- a-SiO₂ (4.1 OH/nm²), bis(ethylcyclopentadienyl)ruthenium adsorbed on a full inhibitor layer of 1,3-dimethylimidazol-2-ylidene (bound by IMe + H* → C5H9N2*; 0.7 per nm²), 1.45 nm² cell: transition-state theory on rev-vdW-DF2//r²SCAN+rVV10 (remark: not checked against measurements; one patch of a glass that a learned potential made; the slab has a lower form; with estimated vibrations) Arrhenius activation energy of molecular desorption (250 °C) 0.88 eV, log10 of the rate constant of molecular desorption in s⁻¹ (150 °C) 7.7, log10 of the rate constant of molecular desorption in s⁻¹ (250 °C) 9.7, log10 of the rate constant of molecular desorption in s⁻¹ (350 °C) 11.1